Al1 Ga1 In2 S4 (#121)
functional: HSE
average volume per atom: 23 A^3/atom

Si1 Ta1 Zr1 (#139)
functional: PET-OMat-S (machine-learned potential)
average volume per atom: 18 A^3/atom